DFT results

1. manganese indium tin iodide (MnIn2SnI6) in R3: r²SCAN+U+rVV10 mean Bader effective charge Q_B of Mn 1.21 e, mean Bader effective charge Q_B of In 0.67 e, mean Bader effective charge Q_B of Sn 1.00 e, mean Bader effective charge Q_B of I -0.59 e
2. intermetallic Mg15Zn in P-6m2: DFT (r2SCAN) mean Bader effective charge Q_B of Zn -2.43 e
3. intermetallic CrRh3Zn2 in Cmmm: DFT (r2SCAN) mean Bader effective charge Q_B of Cr 1.02 e, mean Bader effective charge Q_B of Rh -0.62 e, mean Bader effective charge Q_B of Zn 0.42 e
4. KZn4SbO7 in P63mc: DFT (r2SCAN) mean Bader effective charge Q_B of K 0.86 e, mean Bader effective charge Q_B of Zn 1.30 e, mean Bader effective charge Q_B of Sb 3.06 e, mean Bader effective charge Q_B of O -1.30 e
5. intermetallic Ag5Ga3 in Pmm2: DFT (r2SCAN) mean Bader effective charge Q_B of Ag -0.07 e, mean Bader effective charge Q_B of Ga 0.11 e
6. weberite-type Ag2CoGaF7: r²SCAN+U mean Bader effective charge Q_B of Ag 0.81 e, mean Bader effective charge Q_B of Co 1.57 e, mean Bader effective charge Q_B of Ga 2.20 e, mean Bader effective charge Q_B of F -0.77 e
7. intermetallic PdPt12Sn3 in P4/mmm: DFT (r2SCAN) mean Bader effective charge Q_B of Pd 0.16 e, mean Bader effective charge Q_B of Pt -0.33 e, mean Bader effective charge Q_B of Sn 1.26 e
8. C12H23N2P in Cmc21: r²SCAN+rVV10 mean Bader effective charge Q_B of C 0.04 e, mean Bader effective charge Q_B of H 0.04 e, mean Bader effective charge Q_B of P 1.52 e, mean Bader effective charge Q_B of N -1.48 e